bare AlN(10-10), surface N atom (bonded to 4 Al; 0.1 Å below the adsorbate-free surface's top heavy atom) beside reacted NF3 (split into N (on N) and 3 × F (on Al)), coverage 1.08 per nm² by r2SCAN+rVV10 (remark: other products may be lower) -> minimum N–Al bond length 1.86 Å, distance from N to its farthest bonded Al neighbor 1.90 Å